{"formula": "S1 Se3 Sn3 Te2", "sg": "P3m1", "case": "P3m1 order with 0% unlike pairs", "xc": "rev-vdW-DF2", "V/N [Å3/atom]": 27}
{"formula": "Rb4 S1 Se4 Te1", "sg": "Cm", "case": "+2.4% biaxial strain in the (100) plane", "xc": "PBEsol", "V/N [Å3/atom]": 34}